Calculated properties

Crystal & Space group & Case & Method & Remark & Result \\
\hline
electron-induced dipolar dissociation of gaseous WH2F3 into F⁻ and WH2F2⁺ & - & - & B2GP-PLYP-D3(BJ)//ωB97X-D3(BJ) & not checked against measurements & thermodynamic threshold energy at 0 K 9.65 eV \\
MgO/BeO superlattice (rock salt, (110) orientation) & - & 4 and 2 cation planes in turn, stress-free, space group P21, pseudocubic axes a ≤ b, single domain at 0 K and fixed strain & r2SCAN+rVV10 with PBEsol's Born charges and ε∞ & not checked against measurements; r2SCAN+rVV10 misses the rise in permittivity seen in real (Be,Mg)O films & smallest eigenvalue of the static dielectric tensor 7.20; middle eigenvalue of the static dielectric tensor 10.2; static dielectric constant εs (largest principal component) 11.1 \\
dissociation step *CH3C(O)2CHC(CH3)O → *CH3C(CH)O + *CH3C(O)O on the (0001) facet of Co & - & - & harmonic transition-state theory on rev-vdW-DF2 & this method missed its lab check on barriers & log₁₀ of the forward rate constant kf (s⁻¹) at 200 °C 9.6; log₁₀ of the forward rate constant kf (s⁻¹) at 300 °C 10.3; log₁₀ of the forward rate constant kf (s⁻¹) at 400 °C 10.7; 300 °C reverse rate constant per site at unit coverages, log10(k/s⁻¹) 2.0 \\
4H-silicon carbide & - & Cl–P defect pair (Cl_C–P_C), 4H structure, charge state -1, defect point group C1 & HSE06 at r2SCAN's lattice & - & interatomic distance d_P–Si from the defect P, averaged over 4 adjacent Si atoms 2.123 angstrom \\
a-InGaZnO (In:Ga:Zn = 2:2:1) & - & O atom (bonded to 2 In, 1 Ga and 1 Zn at 1.92 to 2.28 Å), defect-free quenched configuration #1 & r2SCAN with semicore states & such values missed their lab check; a learned potential made the glass & C_Q(¹⁷O) 3.66 MHz \\
Si(111), with one Br on each top Si atom & - & etch step (*Si)2SiBr2 → the surface without it + SiBr2(g) (SiBr2 leaving; once the site has reacted with 1 HBr), 1.15 nm² cell & HSE06-D3(BJ)//r2SCAN+rVV10 & not checked against measurements; includes the strain of a crowded layer; other bonds change too & ΔE_rxn before desorption of the products 0.68 eV \\
an O vacancy near the interface of amorphous HfO2 on amorphous InGaZn4O7 & - & 1.8 Å into the amorphous InGaZn4O7 from interface 1, at a site bonded to 1 Ga + 1 In + 2 Zn & HSE06 & one site in one model & M_tot (spin) for charge state +2 0.00 μB; shortest Zn–Zn internuclear distance across the vacancy with defect charge q = +2 2.98 angstrom \\
amorphous SiO2 with 4.1 OH per nm², carrying the product of O-H* + RuCpEt(CO)2 → O-Ru(C5H5)(CO)2* + C2H6 & - & reaction Ru(C5H5)(CO)2* + H2 → RuH(C5H5)(CO)2* + H* (with that H on an atom that held the fragment, and then RuC7H6O2 leaves to the gas), 1.45 nm² periodic slab model & r2SCAN+rVV10 & one patch of a glass that a learned potential made; the precursor's own reaction is doubtful; the slab has a lower form & H–O separation at the saddle point for the bond that forms 2.11 angstrom; Ru–H separation at the saddle point for the bond that forms 2.37 angstrom; H-H distance at the transition state, for a bond that the reaction breaks 0.76 angstrom; lower bound on the imaginary frequency of the transition state 315 1/cm; zero-point correction to the activation energy measured from the separated reactants 0.08 eV \\
SrZrO3 with the perovskite structure & - & (001)-oriented film under -3% biaxial strain, space group P21/m & DD-PBE0 on r2SCAN+rVV10 geometries & not checked against measurements & calculated E_gap 5.87 eV \\
WSi2 & I4/mmm & Ru migration by the vacancy mechanism, on W's site, paired with a vacancy of W, rich limits set by the pure elements or spontaneous vacancies, ignoring other compounds & RPBE on r2SCAN geometries & the same calculation in r2SCAN missed its lab check; may not be converged with the cell's size; an upper bound; diffusion in real samples may be far faster & activation energy of diffusion with equilibrium vacancies, W-rich 9.02 eV; activation energy of diffusion with equilibrium vacancies, Si-rich 8.11 eV \\
a-HfO2 (6.7 OH/nm²) & - & reaction O-H* + HfCp(NMe2)3 → O-Hf(C5H5)(NMe2)2* + HNMe2 (HfCp(NMe2)3 = (cyclopentadienyl)tris(dimethylamido)hafnium) at a full inhibitor layer of 1,3-dimethylimidazol-2-ylidene (bound by IMe + H* → C5H9N2*; 0.8 per nm²), cell footprint 1.19 nm², gas pressure set to 10 Pa & transition-state theory on r2SCAN+rVV10 & not checked against measurements; from a constrained structure, not a true saddle; one patch of a glass that a learned potential made; the rate leaves out the wait in a deeper state, so may be far too fast; the top may be a constrained point on the way into the layer; with estimated vibrations & Arrhenius activation energy referenced to the adsorbed state at 250 °C 0.42 eV; log10 of the pre-exponential factor for the reaction from the adsorbed state in s⁻¹ at 250 °C 13.1; log k (base 10, k in s⁻¹) for the surface reaction from the adsorbed state at 250 °C 9.1; log10(k_rev/s⁻¹) at 250 °C -0.8; log10 of the fraction of impinging molecules that react at 250 °C -2.3 \\
adsorbate-free (111) surface of CoSi2 with Si/Co/Si as its top three atomic layers & - & surface Co atom (bonded to 6 Si, and to C and Al of the adsorbate; 0.1 Å below the adsorbate-free surface's top heavy atom) beside intact adsorbed AlMe3, adsorbate coverage of 0.91 per nm² & PBEsol ΔSCF on r2SCAN+rVV10 geometries & its lab check passed, but had no case like this; its calibration, in a metal, may not carry over; at best metastable, as a reacted form is lower & Co 2p3/2 BE (vs. EF, one-point calibration to experiment) 778.44 eV \\